r²SCAN run on Ca3As2(01-12) surface in #167 finished: ionization potential = 4.08 eV
r²SCAN run on Y3CuTe5 in Cmcm, (130) surface finished: ionization potential = 5.02 eV